A neutral Sb interstitial in Ga8P2As3Sb3 (P3m1) (48-atom cell, from the pure elements) was studied in DFT (LDA) (remark: doubtful: it includes the strain energy of another functional's geometry), where its E_f equals 2.95 eV. Within WC, a neutral Mo-on-Ag antisite in Mo7Ag (C2/m) (32-atom cell, Ag-rich) (remark: doubtful: it includes the strain energy of another functional's geometry) is found to have an E_f of -2.31 eV. A neutral Ga-on-In antisite defect (Ga_In) in orthorhombic InGa2As3 (Pmm2, no. 25) (24-atom cell, from the pure elements) was studied in MACE-MPA-0 (machine-learned potential), where its E_f equals -0.22 eV. A neutral Hf vacancy (next to 1 C and 5 N) in Hf5CN4 (I4/mmm) (50-atom cell, from the pure elements) was studied in r²SCAN+SOC (remark: doubtful: it includes the strain energy of another functional's geometry), where its E_f equals 2.43 eV.